DFT results

NiRhAgCu3 intermetallic (I4/mmm, #139) by HSE06 (remark: doubtful: it includes the strain energy of another functional's geometry) -> energy of mixing ΔE_mix (reference states: Rh2AgCu3 and Ni2AgCu3, both in space group P4/mmm) -75.76 meV per atom